## aqueous TaO(OH)2-OTaO(OH)2 + F⁻ reaction (Ta–O cleavage, Ta2O5 cluster model), no further explicit waters, etchant at 1 mol/L, a path on which the metal first binds the new group
ωB97M-V/SMD//B3LYP-D4 results
remark: this method missed its lab check; includes the metal's uptake of water; the metal may hold too few waters; with so few waters the separated reactants lie too high, so the etchant seems too reactive; forms with a further bridge, which can be much lower, were left out
Gibbs energy of the reactant complex relative to the separated reactants (25 °C): -49.9 kJ/mol
Gibbs energy of the first transition state relative to the separated reactants (Ta-F forms, 25 °C): -40.0 kJ/mol
Gibbs energy of the intermediate relative to the separated reactants (with the bond whole and a new group other than water on the metal, 25 °C): -120.0 kJ/mol
Gibbs energy of the second transition state relative to the separated reactants (Ta-O breaks, 25 °C): -37.1 kJ/mol
Gibbs energy of the product complex relative to the separated reactants (25 °C): -39.1 kJ/mol

## Si-O bond breaking in the Al silicate model anion SiF3-OAl(OH)3⁻ by HF in aqueous solution, 3 further explicit waters, etchant at 1 mol/L, associative path
PBE0-D3(BJ)/SMD//B3LYP-D4 results
remark: this method missed its lab check; includes the metal's uptake of water; the metal may hold too few waters; forms with a further bridge, which can be much lower, were left out
Gibbs energy of the reactant complex relative to the separated reactants (25 °C): -2.1 kJ/mol
Gibbs energy of the first transition state relative to the separated reactants (Si-F forms, 25 °C): 20.7 kJ/mol
Gibbs energy of the first intermediate relative to the separated reactants (adduct, 25 °C): -9.0 kJ/mol
Gibbs energy of the second transition state relative to the separated reactants (2 H transfers, 25 °C): 3.6 kJ/mol
Gibbs energy of the second intermediate relative to the separated reactants (adduct, 25 °C): -0.4 kJ/mol
Gibbs energy of the third transition state relative to the separated reactants (Si-O forms, 25 °C): 15.7 kJ/mol

## hydrolysis of the In–P bond in the InP cluster model In(OH)2(H2O)-PH2 by H2O in aqueous solution, 6 further explicit waters, in pure water, hydrolysis
PBE0-D3(BJ)/SMD//B3LYP-D4 results
remark: this method missed its lab check; includes the metal's uptake of water; the metal may hold too few waters
Gibbs energy of the reactant complex relative to the separated reactants (25 °C): -24.1 kJ/mol
Gibbs energy of the first transition state relative to the separated reactants (H transfer, 25 °C): 55.2 kJ/mol
Gibbs energy of the intermediate relative to the separated reactants (with the bond whole and no new group other than water on the metal, 25 °C): 13.3 kJ/mol
Gibbs energy of the product complex relative to the separated reactants (25 °C): 16.5 kJ/mol

## HF2⁻(aq) with NH4⁺(aq) cleaving the Si-Si bond of SiHF-Si on an edge of a ten-atom silicon cluster capped with H modelling a (100) surface, 3 further explicit waters, etchant at 1 mol/L, its parts already together, associative path
PBE0-D3(BJ)/SMD//B3LYP-D4 results
remark: this method missed its lab check
Gibbs energy of the reactant complex relative to the separated reactants (25 °C): 28.0 kJ/mol
Gibbs energy of the first transition state relative to the separated reactants (Si-F forms and H transfer, 25 °C): 37.9 kJ/mol
Gibbs energy of the first intermediate relative to the separated reactants (adduct, 25 °C): 21.6 kJ/mol
Gibbs energy of the second intermediate relative to the separated reactants (with the bond broken and a new group on the center, 25 °C): 67.9 kJ/mol
Gibbs energy of the third transition state relative to the separated reactants (Si-O forms and H transfer, 25 °C): 67.6 kJ/mol
Gibbs energy of the product complex relative to the separated reactants (25 °C): -62.9 kJ/mol

## the aqueous cleavage of the Ti-N bond of Ti(OH)3-NHTi(OH)3 (a cluster model of the oxidised surface of a nitride of Ti) by H3PO4, 3 further explicit waters, etchant at 1 mol/L, a path on which the metal first binds the new group
ωB97M-V/SMD//B3LYP-D4 results
remark: this method missed its lab check; includes the metal's uptake of water; the metal may hold too few waters; forms with a further bridge, which can be much lower, were left out
Gibbs energy of the reactant complex relative to the separated reactants (25 °C): -47.2 kJ/mol
Gibbs energy of the first transition state relative to the separated reactants (Ti-O forms, 25 °C): -35.4 kJ/mol
Gibbs energy of the intermediate relative to the separated reactants (with the bond whole and a new group other than water on the metal, 25 °C): -82.3 kJ/mol
Gibbs energy of the product complex relative to the separated reactants (25 °C): -122.0 kJ/mol

## neutral Si–N hydrolysis of SiF3-N(SiH3)2 (Si3N4 cluster model) in water, 4 further explicit waters, in pure water, associative path
LC-ωPBE-D3(BJ)/SMD//B3LYP-D4 results
remark: this method missed its lab check
Gibbs energy of the reactant complex relative to the separated reactants (25 °C): 29.0 kJ/mol
Gibbs energy of the first intermediate relative to the separated reactants (adduct, 25 °C): 3.6 kJ/mol
Gibbs energy of the second transition state relative to the separated reactants (H transfer, 25 °C): 4.2 kJ/mol
Gibbs energy of the second intermediate relative to the separated reactants (adduct, 25 °C): 5.8 kJ/mol
Gibbs energy of the third transition state relative to the separated reactants (H transfer, 25 °C): 27.7 kJ/mol
Gibbs energy of the third intermediate relative to the separated reactants (adduct, 25 °C): 5.5 kJ/mol

## aqueous etch step in which H2O cleaves the Si-Si bond of Si(OH)3-Si(SiH3)2GeH3 (cluster model of SiGe), 3 further explicit waters, in pure water, associative path
r2SCAN-D4/SMD//B3LYP-D4 results
remark: this method missed its lab check
Gibbs energy of the reactant complex relative to the separated reactants (25 °C): 0.8 kJ/mol
Gibbs energy of the first transition state relative to the separated reactants (Si-O forms, 25 °C): 55.1 kJ/mol
Gibbs energy of the first intermediate relative to the separated reactants (adduct, 25 °C): 48.5 kJ/mol
Gibbs energy of the second transition state relative to the separated reactants (Si-Si breaks, 25 °C): 67.1 kJ/mol
Gibbs energy of the second intermediate relative to the separated reactants (with the bond broken and a new group on the center, 25 °C): 42.8 kJ/mol
Gibbs energy of the third transition state relative to the separated reactants (H transfer, 25 °C): 51.2 kJ/mol

## aqueous Si–H bond cleavage in SiH3-H by H2O with the assistance of NH3, 3 further explicit waters, etchant at 1 mol/L, associative path
r2SCAN-D4/SMD//B3LYP-D4 results
remark: this method missed its lab check
Gibbs energy of the reactant complex relative to the separated reactants (25 °C): 25.8 kJ/mol
Gibbs energy of the first transition state relative to the separated reactants (Si-O forms and H transfer, 25 °C): 65.0 kJ/mol
Gibbs energy of the first intermediate relative to the separated reactants (adduct, 25 °C): 61.2 kJ/mol
Gibbs energy of the second intermediate relative to the separated reactants (with the bond broken and a new group on the center, 25 °C): 64.0 kJ/mol
Gibbs energy of the product complex relative to the separated reactants (25 °C): -46.4 kJ/mol

## aqueous cleavage of the Si-Ge bond of Si(OH)2-Ge on an edge of a ten-atom cage cut from silicon and capped with H, as on a (100) face, with Si elsewhere (a cluster model of SiGe) by HF2⁻, 3 further explicit waters, etchant at 1 mol/L, associative path
ωB97M-V/SMD//B3LYP-D4 results
remark: this method missed its lab check
Gibbs energy of the reactant complex relative to the separated reactants (25 °C): 13.5 kJ/mol
Gibbs energy of the first transition state relative to the separated reactants (Si-F forms, 25 °C): 39.1 kJ/mol
Gibbs energy of the first intermediate relative to the separated reactants (adduct, 25 °C): 18.3 kJ/mol
Gibbs energy of the second transition state relative to the separated reactants (Si-Ge breaks, 25 °C): 20.2 kJ/mol
Gibbs energy of the second intermediate relative to the separated reactants (with the bond broken and a new group on the center, 25 °C): 2.2 kJ/mol
Gibbs energy of the third transition state relative to the separated reactants (H transfer, 25 °C): 21.8 kJ/mol

## Si–O bond breaking by HF2⁻ in aqueous solution for Si(CF3)(OH)2–OSiH3, a cluster model of a low-k dielectric film or silane monolayer, 3 further explicit waters, etchant at 1 mol/L, associative path
r2SCAN-D4/SMD//B3LYP-D4 results
remark: this method missed its lab check
Gibbs energy of the reactant complex relative to the separated reactants (25 °C): -5.3 kJ/mol
Gibbs energy of the first transition state relative to the separated reactants (Si-F forms, 25 °C): 9.8 kJ/mol
Gibbs energy of the first intermediate relative to the separated reactants (adduct, 25 °C): -20.9 kJ/mol
Gibbs energy of the second intermediate relative to the separated reactants (adduct, 25 °C): 4.9 kJ/mol
Gibbs energy of the third transition state relative to the separated reactants (Si-O breaks, 25 °C): 9.7 kJ/mol
Gibbs energy of the product complex relative to the separated reactants (25 °C): -30.9 kJ/mol

## aqueous cleavage of the Si-N bond of Si(OPO(OH)2)(OH)2-NHSiH3 (a cluster model of nitride in phosphoric acid) by HF with HCl, 3 further explicit waters, etchant at 1 mol/L, its parts already together, associative path
LC-ωPBE-D3(BJ)/SMD//B3LYP-D4 results
remark: this method missed its lab check
Gibbs energy of the reactant complex relative to the separated reactants (25 °C): -21.3 kJ/mol
Gibbs energy of the first transition state relative to the separated reactants (Si-F forms and H transfer, 25 °C): -8.5 kJ/mol
Gibbs energy of the intermediate relative to the separated reactants (adduct, 25 °C): -60.1 kJ/mol
Gibbs energy of the second transition state relative to the separated reactants (Si-N breaks, 25 °C): -35.0 kJ/mol
Gibbs energy of the product complex relative to the separated reactants (25 °C): -81.1 kJ/mol

## the aqueous cleavage of the Si-H bond of SiH(GeH3)2-H (a cluster model of SiGe) by NH2O⁻, 3 further explicit waters, etchant at 1 mol/L, associative path
ωB97M-V/C-PCM//B3LYP-D4 results
remark: this method missed its lab check
Gibbs energy of the reactant complex relative to the separated reactants (25 °C): 28.1 kJ/mol
Gibbs energy of the intermediate relative to the separated reactants (adduct, 25 °C): -7.6 kJ/mol
Gibbs energy of the second transition state relative to the separated reactants (Si-H breaks and 2 H transfers, 25 °C): 67.4 kJ/mol
Gibbs energy of the product complex relative to the separated reactants (25 °C): -67.9 kJ/mol

## NH3-mediated hydrolytic cleavage of the silicon–hydrogen bond of Si(SiH3)(OH)2-H (a molecular model of silicon) in water, 3 further explicit waters, etchant at 1 mol/L, associative path
LC-ωPBE-D3(BJ)/SMD//B3LYP-D4 results
remark: this method missed its lab check
Gibbs energy of the reactant complex relative to the separated reactants (25 °C): 12.5 kJ/mol
Gibbs energy of the first transition state relative to the separated reactants (Si-O forms and H transfer, 25 °C): 47.5 kJ/mol
Gibbs energy of the intermediate relative to the separated reactants (adduct, 25 °C): 41.4 kJ/mol
Gibbs energy of the second transition state relative to the separated reactants (Si-H breaks and H transfer, 25 °C): 69.5 kJ/mol
Gibbs energy of the product complex relative to the separated reactants (25 °C): -72.0 kJ/mol

## aqueous-phase oxidation of the Ge-Ge bond of Ge(OH)3-GeH3 (Ge cluster model) by H2O2 + NH3, 3 further explicit waters, etchant at 1 mol/L, its parts already together, multistep oxidation
LC-ωPBE-D3(BJ)/SMD//B3LYP-D4 results
remark: this method missed its lab check
Gibbs energy of the reactant complex relative to the separated reactants (25 °C): 25.1 kJ/mol
Gibbs energy of the first transition state relative to the separated reactants (Ge-O forms and H transfer, 25 °C): 45.2 kJ/mol
Gibbs energy of the intermediate relative to the separated reactants (adduct, 25 °C): 42.9 kJ/mol
Gibbs energy of the second transition state relative to the separated reactants (Ge-O forms, Ge-Ge breaks, O-O breaks and 2 H transfers, 25 °C): 131.3 kJ/mol
Gibbs energy of the product complex relative to the separated reactants (25 °C): -339.6 kJ/mol

## aqueous-phase scission of the silicon–oxygen bond in Si(OSiH3)(OH)2-OSiH3 (a molecular model for SiO2) by the HF2⁻ ion, 4 further explicit waters, etchant at 1 mol/L, associative path
PBE0-D3(BJ)/SMD//B3LYP-D4 results
remark: this method missed its lab check
Gibbs energy of the reactant complex relative to the separated reactants (25 °C): 5.6 kJ/mol
Gibbs energy of the first transition state relative to the separated reactants (Si-F forms and H transfer, 25 °C): 47.3 kJ/mol
Gibbs energy of the first intermediate relative to the separated reactants (adduct, 25 °C): 33.1 kJ/mol
Gibbs energy of the second transition state relative to the separated reactants (H transfer, 25 °C): 38.7 kJ/mol
Gibbs energy of the second intermediate relative to the separated reactants (adduct, 25 °C): 37.7 kJ/mol
Gibbs energy of the third transition state relative to the separated reactants (Si-O breaks, 25 °C): 42.9 kJ/mol

## the aqueous cleavage of the Sn-O bond of Sn(OH)3-OSn(OH)3 (a cluster model of SnO2) by water, 6 further explicit waters, in pure water, hydrolysis
LC-ωPBE-D3(BJ)/SMD//B3LYP-D4 results
remark: this method missed its lab check; a structure keeps a stray imaginary mode; includes the metal's uptake of water; the metal may hold too few waters; forms with a further bridge, which can be much lower, were left out
Gibbs energy of the reactant complex relative to the separated reactants (25 °C): -116.8 kJ/mol

## reaction Ge(OH)3-GeH3 + NH2O⁻ (Ge-Ge cleavage, aqueous, Ge cluster model), 3 further explicit waters, etchant at 1 mol/L, associative path
r2SCAN-D4/SMD//B3LYP-D4 results
remark: this method missed its lab check
Gibbs energy of the reactant complex relative to the separated reactants (25 °C): -11.1 kJ/mol
Gibbs energy of the first transition state relative to the separated reactants (Ge-O forms, 25 °C): 11.1 kJ/mol
Gibbs energy of the first intermediate relative to the separated reactants (adduct, 25 °C): -4.3 kJ/mol
Gibbs energy of the second transition state relative to the separated reactants (Ge-Ge breaks, 25 °C): 70.2 kJ/mol
Gibbs energy of the second intermediate relative to the separated reactants (with the bond broken and a new group on the center, 25 °C): 54.7 kJ/mol
Gibbs energy of the third transition state relative to the separated reactants (H transfer, 25 °C): 63.3 kJ/mol

## the aqueous cleavage of the Si-Br bond of Si(SiH3)3-Br (a cluster model of silicon after a halogen's etch) by OH⁻, 1 further explicit water, etchant at 1 mol/L, direct path with no adduct
LC-ωPBE-D3(BJ)/SMD//B3LYP-D4 results
remark: this method missed its lab check; with so few waters the separated reactants lie too high, so the etchant seems too reactive
Gibbs energy of the reactant complex relative to the separated reactants (25 °C): 33.0 kJ/mol
Gibbs energy of the product complex relative to the separated reactants (25 °C): -109.3 kJ/mol

## HF2⁻-induced Si–O bond scission in Si(CH3)F2–OSiH3 (low-k OSG cluster model) in aqueous solution, 3 further explicit waters, etchant at 1 mol/L, associative path
ωB97M-V/C-PCM//B3LYP-D4 results
remark: this method missed its lab check
Gibbs energy of the reactant complex relative to the separated reactants (25 °C): 35.5 kJ/mol
Gibbs energy of the first transition state relative to the separated reactants (Si-F forms, 25 °C): 41.3 kJ/mol
Gibbs energy of the first intermediate relative to the separated reactants (adduct, 25 °C): 27.3 kJ/mol
Gibbs energy of the second intermediate relative to the separated reactants (adduct, 25 °C): 40.9 kJ/mol
Gibbs energy of the product complex relative to the separated reactants (25 °C): 14.5 kJ/mol

## oxidation of the Si–Ge bond in Si(OH)3-GeH3 (a cluster model of SiGe) by aqueous H2O2 in the presence of HCl, 3 further explicit waters, etchant at 1 mol/L, its parts already together, multistep oxidation
ωB97M-V/C-PCM//B3LYP-D4 results
remark: this method missed its lab check
Gibbs energy of the reactant complex relative to the separated reactants (25 °C): 11.8 kJ/mol
Gibbs energy of the first transition state relative to the separated reactants (Si-O forms and 2 H transfers, 25 °C): 58.7 kJ/mol
Gibbs energy of the intermediate relative to the separated reactants (adduct, 25 °C): 50.9 kJ/mol
Gibbs energy of the second transition state relative to the separated reactants (Ge-O forms, Si-Ge breaks, O-O breaks and H transfer, 25 °C): 87.4 kJ/mol
Gibbs energy of the product complex relative to the separated reactants (25 °C): -465.8 kJ/mol

## OH⁻-induced Si–N bond scission at the Si(NH2)2-NH unit of the silicon nitride model ring Si(NH2)2NH(SiH2NH)3 in water, 3 further explicit waters, etchant at 1 mol/L, associative path
LC-ωPBE-D3(BJ)/SMD//B3LYP-D4 results
remark: this method missed its lab check
Gibbs energy of the reactant complex relative to the separated reactants (25 °C): 29.4 kJ/mol
Gibbs energy of the first transition state relative to the separated reactants (Si-O forms, 25 °C): 67.4 kJ/mol
Gibbs energy of the intermediate relative to the separated reactants (adduct, 25 °C): 30.8 kJ/mol
Gibbs energy of the second transition state relative to the separated reactants (Si-N breaks and H transfer, 25 °C): 71.5 kJ/mol
Gibbs energy of the product complex relative to the separated reactants (25 °C): -16.6 kJ/mol